DFT results

Crystal  Case  Theory  Result
Li–Cd pair (neutral atoms, isolated)  lowest-energy electronic solution found  scalar-relativistic r2SCAN  excitation energy from the lowest to the next electron configuration found at 1 Å 0.81 eV; excitation energy from the lowest to the next electron configuration found at 1.1 Å 0.69 eV; excitation energy from the lowest to the next electron configuration found at 1.2 Å 0.61 eV; excitation energy from the lowest to the next electron configuration found at 1.3 Å 0.53 eV; excitation energy from the lowest to the next electron configuration found at 1.4 Å 0.46 eV; excitation energy from the lowest to the next electron configuration found at 1.5 Å 0.37 eV
Cr–Ru pair (neutral atoms, isolated)  lowest-energy electronic solution found  scalar-relativistic r2SCAN  excitation energy from the lowest to the next electron configuration found at 0.5 Å 0.29 eV; excitation energy from the lowest to the next electron configuration found at 0.6 Å 0.22 eV; excitation energy from the lowest to the next electron configuration found at 0.7 Å 0.31 eV; excitation energy from the lowest to the next electron configuration found at 0.8 Å 0.59 eV; excitation energy from the lowest to the next electron configuration found at 0.9 Å 0.31 eV; excitation energy from the lowest to the next electron configuration found at 1.1 Å 0.05 eV
N–Cl pair (neutral atoms, isolated)  lowest-energy electronic solution found  scalar-relativistic r2SCAN  excitation energy from the lowest to the next electron configuration found at 0.1 Å 0.50 eV; excitation energy from the lowest to the next electron configuration found at 0.125 Å 0.42 eV; excitation energy from the lowest to the next electron configuration found at 0.15 Å 0.31 eV; excitation energy from the lowest to the next electron configuration found at 0.6 Å 0.60 eV
an isolated pair of neutral Mo and Sb atoms  lowest electronic state found  scalar-relativistic r2SCAN  excitation energy from the lowest to the next electron configuration found at 0.35 Å 0.98 eV; excitation energy from the lowest to the next electron configuration found at 0.4 Å 0.68 eV; excitation energy from the lowest to the next electron configuration found at 0.45 Å 0.32 eV; excitation energy from the lowest to the next electron configuration found at 0.6 Å 0.86 eV; excitation energy from the lowest to the next electron configuration found at 1.1 Å 0.92 eV; excitation energy from the lowest to the next electron configuration found at 1.2 Å 0.91 eV
Li–Tl pair (neutral atoms, isolated)  lowest-energy electronic solution found  scalar-relativistic r2SCAN  excitation energy from the lowest to the next electron configuration found at 0.125 Å 0.82 eV; excitation energy from the lowest to the next electron configuration found at 1.2 Å 1 eV; excitation energy from the lowest to the next electron configuration found at 1.3 Å 0.98 eV; excitation energy from the lowest to the next electron configuration found at 1.4 Å 0.89 eV; excitation energy from the lowest to the next electron configuration found at 1.5 Å 0.75 eV; excitation energy from the lowest to the next electron configuration found at 1.6 Å 0.58 eV
C–Te pair (neutral atoms, isolated)  lowest-energy electronic solution found  scalar-relativistic r2SCAN  excitation energy from the lowest to the next electron configuration found at 0.4 Å 0.59 eV; excitation energy from the lowest to the next electron configuration found at 0.6 Å 0.39 eV; excitation energy from the lowest to the next electron configuration found at 0.7 Å 0.89 eV; excitation energy from the lowest to the next electron configuration found at 0.8 Å 0.87 eV; excitation energy from the lowest to the next electron configuration found at 0.9 Å 0.07 eV; excitation energy from the lowest to the next electron configuration found at 1 Å 0.19 eV
B–Ti pair (neutral atoms, isolated)  lowest-energy electronic solution found  scalar-relativistic r2SCAN  excitation energy from the lowest to the next electron configuration found at 0.15 Å 0.60 eV; excitation energy from the lowest to the next electron configuration found at 0.2 Å 0.07 eV; excitation energy from the lowest to the next electron configuration found at 0.25 Å 0.09 eV; excitation energy from the lowest to the next electron configuration found at 0.3 Å 0.43 eV; excitation energy from the lowest to the next electron configuration found at 0.7 Å 0.45 eV; excitation energy from the lowest to the next electron configuration found at 0.8 Å 0.28 eV
an isolated pair of neutral C and Ni atoms  lowest electronic state found  scalar-relativistic r2SCAN  excitation energy from the lowest to the next electron configuration found at 0.5 Å 0.26 eV; excitation energy from the lowest to the next electron configuration found at 0.6 Å 0.42 eV; excitation energy from the lowest to the next electron configuration found at 0.7 Å 0.38 eV; excitation energy from the lowest to the next electron configuration found at 0.8 Å 0.36 eV; excitation energy from the lowest to the next electron configuration found at 0.9 Å 0.31 eV; excitation energy from the lowest to the next electron configuration found at 1 Å 0.21 eV
an isolated pair of neutral Rb and Zr atoms  lowest electronic state found  scalar-relativistic r2SCAN  excitation energy from the lowest to the next electron configuration found at 0.6 Å 0.30 eV; excitation energy from the lowest to the next electron configuration found at 0.7 Å 0.18 eV; excitation energy from the lowest to the next electron configuration found at 0.8 Å 0.60 eV; excitation energy from the lowest to the next electron configuration found at 0.9 Å 0.69 eV; excitation energy from the lowest to the next electron configuration found at 1 Å 0.12 eV; excitation energy from the lowest to the next electron configuration found at 1.1 Å 0.44 eV
C–Sc pair (neutral atoms, isolated)  lowest-energy electronic solution found  scalar-relativistic r2SCAN  excitation energy from the lowest to the next electron configuration found at 0.8 Å 0.76 eV
Na–P pair (neutral atoms, isolated)  lowest-energy electronic solution found  scalar-relativistic r2SCAN  excitation energy from the lowest to the next electron configuration found at 0.15 Å 0.30 eV; excitation energy from the lowest to the next electron configuration found at 0.2 Å 0.23 eV; excitation energy from the lowest to the next electron configuration found at 0.25 Å 0.18 eV; excitation energy from the lowest to the next electron configuration found at 0.3 Å 0.11 eV; excitation energy from the lowest to the next electron configuration found at 0.35 Å 0.42 eV; excitation energy from the lowest to the next electron configuration found at 0.7 Å 0.84 eV
H–Ga pair (neutral atoms, isolated)  lowest-energy electronic solution found  scalar-relativistic r2SCAN  excitation energy from the lowest to the next electron configuration found at 0.05 Å 0.27 eV; excitation energy from the lowest to the next electron configuration found at 0.07 Å 0.27 eV; excitation energy from the lowest to the next electron configuration found at 0.1 Å 0.25 eV; excitation energy from the lowest to the next electron configuration found at 0.125 Å 0.28 eV; excitation energy from the lowest to the next electron configuration found at 0.15 Å 0.34 eV; excitation energy from the lowest to the next electron configuration found at 0.2 Å 0.47 eV
P–Pd pair (neutral atoms, isolated)  lowest-energy electronic solution found  scalar-relativistic r2SCAN  excitation energy from the lowest to the next electron configuration found at 0.25 Å 0.12 eV; excitation energy from the lowest to the next electron configuration found at 0.3 Å 0.41 eV; excitation energy from the lowest to the next electron configuration found at 0.35 Å 0.38 eV; excitation energy from the lowest to the next electron configuration found at 0.4 Å 0.34 eV; excitation energy from the lowest to the next electron configuration found at 0.45 Å 0.49 eV; excitation energy from the lowest to the next electron configuration found at 0.8 Å 0.88 eV
an isolated pair of neutral O and Fe atoms  lowest electronic state found  scalar-relativistic r2SCAN  excitation energy from the lowest to the next electron configuration found at 1 Å 0.16 eV; excitation energy from the lowest to the next electron configuration found at 1.1 Å 0.22 eV; excitation energy from the lowest to the next electron configuration found at 1.2 Å 0.83 eV; excitation energy from the lowest to the next electron configuration found at 1.4 Å 0.97 eV
an isolated pair of neutral Li and Nb atoms  lowest electronic state found  scalar-relativistic r2SCAN  excitation energy from the lowest to the next electron configuration found at 0.9 Å 0.77 eV; excitation energy from the lowest to the next electron configuration found at 1 Å 0.52 eV; excitation energy from the lowest to the next electron configuration found at 1.1 Å 0.29 eV; excitation energy from the lowest to the next electron configuration found at 1.2 Å 0.10 eV; excitation energy from the lowest to the next electron configuration found at 1.3 Å 0.06 eV; excitation energy from the lowest to the next electron configuration found at 1.4 Å 0.06 eV
an isolated pair of neutral S and Lu atoms  lowest electronic state found  scalar-relativistic r2SCAN  excitation energy from the lowest to the next electron configuration found at 0.25 Å 0.33 eV; excitation energy from the lowest to the next electron configuration found at 0.35 Å 0.33 eV; excitation energy from the lowest to the next electron configuration found at 0.6 Å 0.44 eV; excitation energy from the lowest to the next electron configuration found at 0.8 Å 0.57 eV; excitation energy from the lowest to the next electron configuration found at 0.9 Å 0.77 eV; excitation energy from the lowest to the next electron configuration found at 1 Å 0.96 eV